Computed values

[PBEsol] Ga4Al4P3As5 (Pm), Si substituting for P (next to 2 Al and 2 Ga), 1 in 6: unit-cell edge length a = 6.800 Å, b-axis length = 3.951 Å, length of lattice vector c = 13.05 Å, doped-site bond distance d_avg, averaged over the 4 nearest neighbours = 2.413 Å, volume change per atom = 0.614 %
[PBE] Si4Ge3Sn (P3m1): unit-cell edge length a = 4.034 Å, length of lattice vector c = 13.29 Å
[PBE] Al₂CS (R3m), phosphorus substitutional on sulfur, 1 in every 7 substituted: unit-cell edge length a = 3.465 Å, length of lattice vector c = 18.22 Å, doped-site bond distance d_avg, averaged over the 4 nearest neighbours = 2.338 Å, volume change per atom = 0.245 %
[PBE] ordered Al₀.₂₅Ga₀.₇₅Sb (P4̄3m), indium substitutional on aluminum, 1 in every 4 substituted: unit-cell edge length a = 6.251 Å, doped-site bond distance d_avg, averaged over the 4 nearest neighbours = 2.830 Å, volume change per atom = 1.733 %